* TlNaTe2 (I-4m2): PBE+SOC (remark: doubtful) density of states within about 0.2 eV of the Fermi level 0.342 states/eV per atom, mean Fermi velocity 8.793 10⁵ m/s